{"formula": "monoclinic LaTiTa3O11", "sg": "C2, #5", "xc": "r2SCAN", "avg. Bader charge (La) [e]": 2.25, "avg. Bader charge (Ti) [e]": 2.38, "avg. Bader charge (Ta) [e]": 3.05, "avg. Bader charge (O) [e]": -1.25}